| Compound | Space group | System | Theory | Remark | Effective mass of electrons [m_e] | expt. |
|---|---|---|---|---|---|---|
| 27R-SiC | R3m | - | PBEsol | - | 0.38 | SiC (phase not stated): electron mass 0.6 m_e (mean value) |
| cubic Ba2BiTaO6 | - | at 5 GPa | PBEsol | - | 0.75 | - |
| triclinic In3AuO6 | P-1 | at 2 GPa | BLYP+D3(BJ) | - | 0.21 | - |
| La3YSc2O9 | P3m1 | on the lattice of La3YLu2O9 | r²SCAN | - | 1.47 | - |
| monoclinic TiPt2Se6 | C2/m | - | r2SCAN+rVV10 | doubtful | 0.43 | - |
| triclinic Y3CuS6 | P-1 | - | r²SCAN | doubtful: the gap is so narrow that the bands may be inverted | 1.20 | - |
| orthorhombic BAlN2 | Pca21 | -1.5% biaxial strain in the (001) plane | PBEsol | - | 0.52 | - |
| ScAgHfS4 | Imma | - | LDA | - | 0.25 | - |